First-principles data

(0001) GaP surface [R-3m], 19.3 Å slab by DFT-PBE → average nearest-neighbor distance ⟨d<sub>NN</sub>⟩ 2.329 Å, z<sub>max</sub> − z<sub>min</sub> of the slab's atomic positions 16.93 Å, minimum interatomic distance 2.232 Å
CdSiO3 [C2/m], (100) surface, 20.2 Å film by DFT-PBE → average nearest-neighbor distance ⟨d<sub>NN</sub>⟩ 1.760 Å, z<sub>max</sub> − z<sub>min</sub> of the slab's atomic positions 19.93 Å, minimum interatomic distance 1.608 Å
AlNbTiC [P-6m2], neutral titanium vacancy defect (Vac<sub>Ti</sub>), 32-atom supercell, elemental reference states by PET-OMat-S (machine-learned potential) → defect formation enthalpy ΔH<sub>f</sub> 4.79 eV
BiBa<sub>6</sub>Na<sub>2</sub>SbO<sub>12</sub> [R-3] by DFT (LDA) → polycrystalline longitudinal sound velocity 4.890 km s⁻¹, S-wave velocity of the polycrystalline material 2.640 km s⁻¹, elastic-constant Debye temperature T<sub>D</sub> 345.4 K
ordered BiSbSe<sub>0.5</sub>Te<sub>2.5</sub>, neutral selenium on the tellurium site (Se<sub>Te</sub>) (next to 1 Bi and 2 Sb) in a sheet, 20-atom host supercell by DFT (r2SCAN) (remark: doubtful) → valence band maximum below the vacuum level 5.47 eV
ordered AlSe<sub>0.5</sub>S<sub>0.5</sub> [R3m], 2D sheet, 3L by DFT (LDA) → calculated band gap E<sub>g</sub> 1.43 eV
Cs3BrI2 [Cmmm], (100) surface, 6.3 Å film by DFT-PBEsol → average nearest-neighbor distance ⟨d<sub>NN</sub>⟩ 3.712 Å, z<sub>max</sub> − z<sub>min</sub> of the slab's atomic positions 3.404 Å, minimum interatomic distance 3.619 Å
AlZnScO<sub>4</sub> [R3m], neutral zinc vacancy defect (Vac<sub>Zn</sub>), 28-atom supercell, elemental reference states by DFT (r2SCAN) (remark: doubtful: it includes the strain energy of another functional's geometry) → defect formation enthalpy ΔH<sub>f</sub> 6.41 eV
MgZnSSe [Pmm2], As substituting for Se, 1 in 8 by RPBE → calculated largest spacing between adjacent energy levels near the Fermi level 1.371 eV, calculated ε(lowest unoccupied) − ε(highest occupied) 0.443 eV
Mo<sub>2</sub>WTaSe<sub>8</sub> [Pmm2], neutral tungsten on the molybdenum site (W<sub>Mo</sub>) (site 2 of 2), 24-atom host supercell by optB88-vdW (remark: doubtful) → density of electronic states g(E) within roughly 0.4 eV on either side of the Fermi level 0.273 states/eV per atom
ordered Ge<sub>0.5</sub>Si<sub>0.5</sub>O<sub>2</sub> [C2] by DFT (r2SCAN) → calculated band gap E<sub>g</sub> 4.90 eV
(11-20) ordered Ta<sub>0.5</sub>Nb<sub>0.5</sub>C surface [P-6m2], 7.4 Å slab by WC (remark: doubtful: it includes the strain energy of another functional's geometry) → surface energy γ 2.53 J m⁻²
Bi2Sb4Te5Se [P3m1] by PBE+D4 → mean atomic volume 31.1 A^3/atom
Pd<sub>2</sub>SrGe<sub>2</sub> [I4/mmm], substitutional gallium on the germanium site (Ga<sub>Ge</sub>), sublattice concentration 1/10 by DFT-PBEsol → density of electronic states g(E) within roughly 0.4 eV on either side of the Fermi level 0.541 states/eV per atom
ordered Sn<sub>0.3</sub>Ge<sub>0.7</sub> [Cm], neutral germanium vacancy defect (Vac<sub>Ge</sub>) (site 2 of 7), Sn-rich limit, 30-atom supercell by DFT (LDA) (remark: doubtful: it includes the strain energy of another functional's geometry) → defect formation enthalpy ΔH<sub>f</sub> 2.22 eV
(0001) Fe<sub>2</sub>O<sub>3</sub> surface [R-3c], 6.6 Å slab by DFT-PBE → density of electronic states g(E) within roughly 0.2 eV on either side of the Fermi level 0.786 states/eV per atom, degree of spin polarisation around E<sub>F</sub> -96.44 %, maximum spin magnetic moment on a single atom 3.492 μB